r2SCAN meta-GGA gives a neutral Al vacancy (site 1 of 5) in Y2CuAl7 (space group P4mm) (30-atom cell) a maximum displacement of a host atom from its unrelaxed position of 0.180 Å. MS0 gives PdRuP (space group F4̄3m) an average DOS within approximately ±0.4 eV of the Fermi level of 0.412 states/eV per atom. r2SCAN meta-GGA predicts that a neutral In vacancy (site 2 of 2) in In2NAs (space group Pmc21) (32-atom cell, from the pure elements) has a formation energy E_f of 3.5 eV. DFT-LDA gives P_S in MoSCl₃ (space group P1̄) (1 in 8) (remark: doubtful: it includes the strain energy of another functional's geometry) a substitution energy E_sub of 0.6 eV. r2SCAN+rVV10 predicts that the (11-20) surface of KCrO2 (space group P63/mmc) (4.6 Å film) (remark: not the ground state) has an ionization energy of 2.1 eV. TASK predicts that the (110) surface of NbPd (space group P4/mmm) (7.9 Å film) has a calculated E_gap of 0.0 eV. r2SCAN meta-GGA gives Mn_Fe (9-fold site) in Fe₅HfB₂ (space group Immm) (1 in 15) an average DOS within approximately ±0.4 eV of the Fermi level of 0.394 states/eV per atom, a spin polarization near E_F of 2.36 %, a total spin magnetic moment of the cell of 32.17 μ_B and a largest on-site spin moment of 2.429 μ_B. HSE06 hybrid DFT predicts that a Co₂YLa(010) slab (space group Amm2) (10.0 Å film) has an average DOS within approximately ±0.2 eV of the Fermi level of 0.420 states/eV per atom. GGA-PBEsol predicts that a NiLi₂O₂(0001) slab (space group P3̄m1) (14.8 Å film) has a surface energy of 0.4 J m⁻². GGA-PBEsol gives Hf_Pu in Ru₃PuC (space group Pm3̄m) (14.3% Hf) an average DOS within approximately ±0.4 eV of the Fermi level of 1.514 states/eV per atom, a spin polarization near E_F of 72.28 %, a total spin magnetic moment of the cell of 22.98 μ_B and a largest on-site spin moment of 4.237 μ_B. MS-PBEl predicts that Fe5Ga2Al (space group I4/mmm) has an average DOS within approximately ±0.4 eV of the Fermi level of 0.821 states/eV per atom, a spin polarization near E_F of -36.11 % and a largest on-site spin moment of 2.496 μ_B. BEEF-vdW gives a neutral O interstitial in AuCuSi (space group F-43m) (24-atom cell) an average DOS within approximately ±0.4 eV of the Fermi level of 0.335 states/eV per atom. GGA-PBEsol gives an Al₅Co₄Si(010) slab (space group C2/m) (5.9 Å film) a work function of 4.7 eV. DFT-LDA predicts that Mg₅CaP₄ (space group P3̄m1) (remark: doubtful: it includes the strain energy of another functional's geometry) has a formation energy per atom of -0.8 eV/atom. r2SCAN meta-GGA predicts that the (010) surface of La2YIn3Te6 (space group C2/m) (6.7 Å film) has a calculated E_gap of 0.3 eV. HISS predicts that the (11-20) surface of V2CSn MAX phase (space group P63/mmc) (7.7 Å film) (remark: doubtful: it includes the strain energy of another functional's geometry) has a surface energy of 2.0 J m⁻².